Formula	Symmetry	System	Functional	Remark	Surface energy σ [J/m²]
Mn$_2$P$_2$Sr	I4/mmm	(001) surface plane	r2SCAN meta-GGA	-	0.72
In$_6$Sn$_7$	R$\bar{3}$m	(11$\bar{2}$6) surface plane	RPBE	-	0.21
AgO$_2$Pt	P2/m	(100) surface plane	r2SCAN meta-GGA	may be polar	0.95
LaO$_6$RuSrZn	Pc	(10$\bar{2}$) surface plane	r2SCAN meta-GGA	may be polar	1.30